Computed values

| Crystal | Space group | Case | Functional | Mean ρ_0 × λ over crystal directions [10⁻¹⁶ Ω m²] | Product of resistivity and electron mean free path in the ab plane [10⁻¹⁶ Ω m²] | ρλ figure of merit for c-axis transport [10⁻¹⁶ Ω m²] |
|---|---|---|---|---|---|---|
| NiPd | P4/nmm, tetragonal | m/n superlattice, m = 2, n = 2 | DFT (PBEsol) | 6.509 | 5.767 | 8.763 |